Simulation summary

r²SCAN run on Ti5Pt3 (P-4m2), neutral Ti vacancy (6-fold site), 32-atom cell finished: density of states within about 0.4 eV of the Fermi energy = 0.809 states/eV per atom
HSE06 run on Ti6Cr2C3N5 (P1, #1), P incorporated on the N sublattice (site 4 of 5), 1 out of 10 (remark: doubtful: it includes the strain energy of another functional's geometry) finished: energy of substitution = 3.83 eV
HSE06 run on Hg2Zn4SeTe5 (Cm, #8), Al incorporated on the Hg sublattice (next to 2 Se and 2 Te), 1 out of 6 (remark: doubtful: it includes the strain energy of another functional's geometry) finished: energy of substitution = 0.14 eV
HSE06 run on (11-20)-oriented LiGeBiTe3 surface (P3m1, #156), 8.5 Å thick finished: average nearest-neighbour interatomic distance = 2.786 Å, distance between the top and bottom atomic planes of the slab = 7.054 Å, closest atom–atom distance = 2.710 Å
r²SCAN run on (010)-oriented Hf2ZrIrAu2Al3 surface (Amm2, #38), 11.6 Å thick finished: density of states within about 0.2 eV of the Fermi energy = 0.463 states/eV per atom
r2SCAN-L run on double perovskite MgLa2GeO6, Sb incorporated on the Ge sublattice, 1 out of 7 finished: calculated widest DOS gap near the Fermi level EF = 3.492 eV, calculated gap between the highest occupied and lowest unoccupied levels = 0.434 eV
HSE06 run on Ag2CdSnS2Se2 (Fmm2, #42) finished: calculated widest DOS gap near the Fermi level EF = 0.962 eV, calculated gap between the highest occupied and lowest unoccupied levels = 0.962 eV
SevenNet-l3i5 (machine-learned potential) run on ThIr2Ge2 (P4/nmm, #129) finished: mean atomic volume = 18.7 Å³ per atom
GGA-PBEsol run on CoNi2Cu2Al5 (P4mm, #99), Pb incorporated on the Al sublattice (next to 6 Al, 4 Co and 4 Cu), 1 out of 20 finished: energy of substitution = 3.02 eV
r²SCAN run on (110)-oriented K3BP2 surface (C2/c, #15), 18.5 Å thick finished: electron affinity χ = 1.09 eV
HSE06 run on Ti6Al2N (Fm-3m), Hf substituting for Ti, 1 in 24 (remark: doubtful: the cells may differ in a second way, such as a distortion that only some of them made, so their differences needn't come from the stated change) finished: energy of substitution = 0.08 eV
r2SCAN+SOC run on MgCdZnSe3 (P3m1), neutral Cd-on-Zn antisite (site 2 of 2), 48-atom cell, from the pure elements (remark: doubtful: it includes the strain energy of another functional's geometry) finished: formation energy = 0.06 eV